First-principles data

rSCAN predicts that a neutral rhodium-on-scandium antisite defect in cubic perovskite ScRh3B (40-atom cell) (remark: doubtful) has a near-Fermi-level density of states (DOS, window half-width ≈ 0.4 eV) of 0.770 states/eV per atom.
GGA-PBE predicts that Ti2HfCN2 [#156] has a near-Fermi-level density of states (DOS, window half-width ≈ 0.4 eV) of 0.359 states/eV per atom.
r²SCAN gives a neutral titanium-on-antimony antisite defect in Ti4InC2Sb [#187] (32-atom cell) a near-Fermi-level density of states (DOS, window half-width ≈ 0.4 eV) of 0.539 states/eV per atom.
GGA-PBEsol gives a nanosheet of Hf2Zr2Te5Se3 a near-Fermi-level density of states (DOS, window half-width ≈ 0.4 eV) of 0.240 states/eV per atom.
r²SCAN gives Mg3Ag [#71] a near-Fermi-level density of states (DOS, window half-width ≈ 0.4 eV) of 0.278 states/eV per atom.
GGA-PBEsol gives Cr substituting for Mo (next to 12 Co, 3 Mo and 1 Ta) in TaNbMo2Co8 [P3m1] (1 in 6) a near-Fermi-level density of states (DOS, window half-width ≈ 0.4 eV) of 1.469 states/eV per atom, a near-EF spin polarization of -4.99 %, a total magnetic moment per cell of 7.171 μ_B and a max. atomic spin moment ms of 1.827 μ_B.
PBE+D3(BJ) predicts that Al substituting for Sn (site 4 of 4) in Sn4S5Te3 [Cm] (12.5% Al) has a near-Fermi-level density of states (DOS, window half-width ≈ 0.4 eV) of 0.247 states/eV per atom.
GFN1-xTB (tight binding) predicts that Nb3WS4Se4 [#8] has a near-Fermi-level density of states (DOS, window half-width ≈ 0.4 eV) of 0.649 states/eV per atom.
LDA predicts that the (11-20) surface of NiAs-type ZrTe [P63/mmc] (5.5 Å film) has a near-Fermi-level density of states (DOS, window half-width ≈ 0.4 eV) of 0.711 states/eV per atom.
PW91 gives RhPtO4 [#65] a near-Fermi-level density of states (DOS, window half-width ≈ 0.4 eV) of 0.592 states/eV per atom.
rev-vdW-DF2 predicts that TiMoS2Te2 [#156] has a near-Fermi-level density of states (DOS, window half-width ≈ 0.4 eV) of 0.440 states/eV per atom.
r²SCAN gives GeSi4C4Sn [#156] a near-Fermi-level density of states (DOS, window half-width ≈ 0.4 eV) of 0.106 states/eV per atom.